r2SCAN predicts that an O atom (neighbours Ga at 1.80 Å (which has 4 O), Ga at 1.85 Å (4 O), In at 2.22 Å (6 O); 3.24 Å from the defect) at an O vacancy holding one H (charge +1; as H on metal; the missing O was bonded to 3 Ga; nearest metals Ga at 1.9 Å, Ga at 1.9 Å, Ga at 2.6 Å, In at 3.2 Å and Ga at 3.3 Å) in amorphous oxide of In and Ga in the atomic ratio 1:2 (remark: such values missed their lab check; a learned potential made the glass; the sign means little, as η is near 1) has a NQCC C_Q for ¹⁷O of -4.03 MHz and a η_Q of 0.90.